| crystal | system | functional | remark | log10 of the forward rate constant from the adsorbed state (s⁻¹) at 250 °C |
|---|---|---|---|---|
| alpha-cristobalite SiO2(101) with 4.9 surface OCH3 sites/nm² | reaction aniline → C6H6N(CH3)* + H* (in which the surface's O-C bond parts, with what it took from the surface in brackets), surface cell area 1.63 nm², p = 10 Pa | transition-state theory on optB88-vdW//r²SCAN+rVV10 | r2SCAN+rVV10 missed its lab check on sticking probabilities; with estimated vibrations | -13.5 |